GGA-PBEsol run on tin ditelluride (P-3m1), (11-20) face, 10.7 Å film finished: mean density of states in a window of roughly ±0.2 eV centred on E_F = 0.631 states/eV per atom
GGA-PBEsol run on 1T-vanadium diselenide finished: mean density of states in a window of roughly ±0.4 eV centred on E_F = 0.672 states/eV per atom, spin polarization P close to the Fermi level = 31.76 %, max. atomic spin moment m_s = 1.083 μ_B
r2SCAN+SOC run on Ti3MoIr (Cmcm), (001) face, 6.6 Å film finished: electron work function = 4.54 eV
HSE run on NaCd4As3 (R-3m), (11-20) surface, 11.1 Å film finished: EA = 4.46 eV
DD-RSH-CAM run on CaAg2GeF8 (Cmmm), neutral Ge interstitial, 24-atom cell (remark: doubtful) finished: calculated maximum gap around the Fermi energy = 3.653 eV
DFT-LDA run on AuAg5In2 (Pbam), In(Ag)^× (site 2 of 3), 32-atom cell, from the pure elements (remark: doubtful: it includes the strain energy of another functional's geometry) finished: defect formation energy = 0.04 eV
TASK run on U2O4BrCl, two-dimensional crystal finished: VBM depth below vacuum = 5.86 eV
HISS run on manganese(II) fluorosulfate (P-3) finished: net magnetization = 0.45 μ_B/atom
GGA-PBEsol run on GaAl2As3 (P3m1), (11-20) surface, 8.0 Å film finished: EA = 4.26 eV
HSE run on RbSb (P21/c), Si(Sb) (8-fold site), 1 in 16 finished: substitution energy E_sub = 1.59 eV
evGW@r2SCAN run on LiTl2GaF6 (P-3m1), V(Tl)^×, 30-atom cell finished: calculated ε(lowest unoccupied) − ε(highest occupied) = 4.237 eV
OFR2 run on MgRhPdGa (F-43m), Ga(Pd)^×, 32-atom cell, from the pure elements finished: defect formation energy = 2.01 eV
DFT-LDA run on Au3In4 (C2/m), B(i)^×, 28-atom cell, Au-rich (remark: doubtful: it includes the strain energy of another functional's geometry) finished: defect formation energy = 2.47 eV
vdW-DF3-opt1 run on Y2CN2O2 (P-3m1), As(N), 1 in 18 finished: calculated maximum gap around the Fermi energy = 3.423 eV, calculated ε(lowest unoccupied) − ε(highest occupied) = 3.423 eV
HSE run on Hf2TiNbN4 (I-4m2), (100) face, 4.4 Å film (remark: doubtful: it includes the strain energy of another functional's geometry) finished: surface energy γ = 1.37 J/m²
PET-OMat-S (machine-learned potential) run on MgHg3Te4 (Pmn21), V(Mg)^×, 32-atom cell, from the pure elements finished: defect formation energy = 2.73 eV